{"compound": "magnesium at the Σ9 (114)[11̄0] symmetric tilt grain boundary in fcc copper", "system": "1.08 nm² per solute atom", "method": "RPBE", "remark": "the same calculation in r2SCAN missed its lab check", "segregation energy from a substitutional site in bulk Cu (negative if bound) (most stable site) [eV]": -0.43}